crystal, symmetry, theory, HSE06 frequency of the softest zone-centre optic mode (negative when imaginary) [cm⁻¹], highest zone-centre mode wavenumber from HSE06 neglecting LO/TO splitting [cm⁻¹], minimum phonon frequency over cell-doubling q-points from HSE06 (negative values denote imaginary frequencies) [cm⁻¹], "largest imaginary phonon frequency (HSE06, given as negative, 0 if none) [cm⁻¹]", maximum phonon frequency (HSE06) [cm⁻¹]
Al2HfO5, Cmcm, harmonic phonons in HSE06 (as a correction to r²SCAN's), -40, 867, -127, -127, 934